| Compound | Symmetry | Case | Functional | Remark | Result | experiment |
|---|---|---|---|---|---|---|
| MgCl2 (magnesium chloride) | P4_2/mnm | -1% (001) biaxial strain | GW (G₀W₀@LDA) | - | computed band gap 7.14 eV | unstrained MgCl2 (R-3m): band gap = 9.2 eV |
| O4TaV | I-4m2 | -2% (110) biaxial strain | MACE-MPA-0 (machine-learned potential) | - | volume 12.6 Å³/atom | - |
| CHf3N2 | Cmcm | - | vdW-DF-cx | doubtful: it includes the strain energy of another functional's geometry | energy relative to the I4/mmm order -5.111 meV/atom | - |
| Co2FeMn | P4mm | - | revPBE | doubtful | density of states within about 0.2 eV of the Fermi level 1.313 states/eV per atom; mean Fermi velocity 2.545 10⁵ m/s; spin polarisation near the Fermi level -21.03 %; largest spin moment on one atom 2.069 μB | - |
| CSi2 | P-3m1 | +1.5% strain applied along the [11-20] axis | LDA | - | density of states within about 0.2 eV of the Fermi level 0.205 states/eV per atom | - |
| WO3 (tungsten trioxide) | Pm-3m | +1.5% (001) biaxial strain | PBE | - | lowest optical phonon at the zone centre (negative if imaginary) -367.0 cm⁻¹ | - |
| HgLi3 | Fm-3m | -0.8% (110) biaxial strain | MACE-MPA-0 (machine-learned potential) | - | energy relative to the unstrained cell 0.378 meV/atom; mean in-plane stress, positive in tension -0.434 GPa | - |
| BaBiHfNaO6 | F-43m | -2.25% uniaxial deformation along [110], cell otherwise fixed | r²SCAN | doubtful | hole mass (harmonic mean over directions) 1.459 m_e | - |
| Mo2S3Se | - | ultrathin sheet | rSCAN | doubtful | ionization potential 6.26 eV | - |
| CdTe5 | Pmna | -0.5% strain applied along the [010] axis | PBE+D3(BJ) | - | lattice constant a 7.903 Å; lattice constant b 6.087 Å; lattice constant c 7.680 Å; density 6.746 g/cm³; mean distance to the nearest neighbour 3.006 Å; shortest distance from Cd to its first shell of neighbours 3.043 Å | - |
| GeSb2SeTe3 | Imm2 | at 3 GPa | rSCAN | - | computed band gap 0.00 eV | - |
| Cd4S2SeTe | Cm | +3% strain applied along the [010] axis | PBEsol | - | lattice constant a 15.66 Å; lattice constant b 4.423 Å; lattice constant c 7.292 Å; density 5.336 g/cm³; mean distance to the nearest neighbour 2.589 Å; shortest distance from Cd to its first shell of neighbours 2.541 Å | - |
| HfSi (hafnium monosilicide) | Cmmm | - | MS2 | doubtful: it includes the strain energy of another functional's geometry | formation energy -0.38 eV/atom | HfSi (Pnma): formation enthalpy = -34 kcal/mol (298 K, listed as formation energy) |
| SnSiSSe3 | - | sheet, -1.2% biaxial strain in its plane | HSE06 | - | computed smallest direct gap 1.436 eV | - |
| zinc-blende beryllium selenide | F-43m | -2.4% strain applied along the [111] axis | HSE06 | - | computed band gap 3.27 eV | unstrained BeSe (F-43m): band gap = 4.2 eV |
| Cl2InP2V | Pm | -1% (100) biaxial strain | rev-vdW-DF2 | - | volume 20.8 Å³/atom | - |
| AlTiW2 | Fm-3m | - | LDA | - | density of states within about 0.2 eV of the Fermi level 1.419 states/eV per atom; mean Fermi velocity 3.038 10⁵ m/s | - |
| Hf4SSe7 | Cm | +1.2% (100) biaxial strain | MACE-MPA-0+D3(BJ) (machine-learned potential) | - | volume 24.0 Å³/atom | - |
| Al4As3P | Pc | with the lattice vectors of Ga4PAs3 | PBEsol | doubtful | electron effective mass 0.31 m_e | - |
| LiNbS3 | R3c | +0.5% (0001) biaxial strain | PBE | - | volume 19.7 Å³/atom | - |
| CuAlTe2 (copper aluminum ditelluride) | P3m1 | under 2 GPa | LDA+U | - | volume 26.1 Å³/atom | - |
| GaN2Y | P3m1 | +1.2% (0001) biaxial strain | LDA (VWN) | doubtful: it includes the strain energy of another functional's geometry | energy relative to the unstrained cell 5.272 meV/atom | - |
| marcasite-type osmium diphosphide | - | - | PBE | doubtful | mean electronic relative permittivity 18.18 | - |
| MoSSe | P-3m1 | - | PBE+D3(BJ) | - | static dielectric constant 13.9 | - |
| HfSi2Ta | R-3m | +1% strain applied along the [11-20] axis | LDA (VWN) | - | density of states within about 0.2 eV of the Fermi level 0.552 states/eV per atom; mean Fermi velocity 4.668 10⁵ m/s | - |
| In2PAs | Pmn21 | - | r²SCAN | - | volume 27.1 Å³/atom | - |
| Mo3W | R-3m | +1.2% strain applied along the [1-100] axis | PBE | - | mean transverse strain -0.366 % | - |
| CsMgI3 (cesium magnesium iodide) | P6_3/mmc | - | r²SCAN+rVV10 | - | computed band gap 3.71 eV | band gap = 4.8 eV (CsNiCl3 type, approximate value) |
| GaP (gallium phosphide) | R-3m | -1% (11-20) biaxial strain | r²SCAN | - | computed band gap 1.01 eV | GaP (F-43m): band gap = 2.24 eV (p-type) |
| Li6AsPO8 | P23 | - | LDA | doubtful: it includes the strain energy of another functional's geometry | formation energy -2.31 eV/atom | - |
| cubic PbTiO3 | Pm-3m | started as Pmmm | HSE06 | - | computed smallest direct gap 2.709 eV | - |
| BiOBr | Pnma | +2.25% biaxial strain in the (001) plane, other dimensions held | r²SCAN | - | hole mass (harmonic mean over directions) 1.183 m_e; energy relative to the unstrained cell 6.055 meV/atom; mean in-plane stress, positive in tension 1.767 GPa | - |